Computed values

decomposition step of surface-bound cyclic CH2CH2CH2CH2CH2CH to cyclic CH2CH2CH2CH2CHCH plus adsorbed H on Ru(0001)
functional: harmonic transition-state theory on r2SCAN+rVV10//rev-vdW-DF2
remark: the same calculation in rev-vdW-DF2 missed its lab check on barriers
log10(k_f/s⁻¹) at 200 °C: 11.1
log10(k_f/s⁻¹) at 300 °C: 11.5
log10(k_f/s⁻¹) at 400 °C: 11.7
lg(k_rev/s⁻¹) at 300 °C, site-normalised, unit coverages: 5.5

MoO2I2* + H* → MoO2I* + HI* on Mo(110)
functional: harmonic transition-state theory on optB88-vdW//rev-vdW-DF2
remark: the same calculation in rev-vdW-DF2 missed its lab check on barriers; no saddle, and the path may rise further
log10 of the site-normalized forward rate constant in s⁻¹ at unit coverages, 200 °C: -10.3
log10 of the site-normalized forward rate constant in s⁻¹ at unit coverages, 300 °C: -6.1
log10 of the site-normalized forward rate constant in s⁻¹ at unit coverages, 400 °C: -3.1